| Compound | Case | Functional | Remark | log10[k(250 °C)/s⁻¹] for the adsorbed precursor state reacting |
|---|---|---|---|---|
| methylated a-SiO$_{2}$ (SiOCH model) with 2.8 Si-CH$_{3}$ and 1.4 OH per nm² | reaction O-[C3H9Si]* + Cu(dmap)2 → O-Cu(dmap)* + [C3H9Si]dmap (Cu(dmap)2 = bis(1-dimethylamino-2-propoxo)copper) at a full inhibitor layer of (dimethylamino)trimethylsilane (bound by SiMe3(NMe2) + H* → SiC3H9* + C2H7N; 0.7 per nm²), 1.45 nm² slab cell, gas phase at 10 Pa | transition-state theory on ωB97M-V//r2SCAN+rVV10 | not checked against measurements; one patch of a glass that a learned potential made; the slab may have a lower form; with estimated vibrations | -1.1 |